Computed values

Formula  Space group  Functional  Rigidity modulus [GPa]  Elastic modulus (E) [GPa]
CsPd2Te3  P-3m1  DFT (r2SCAN)  10  25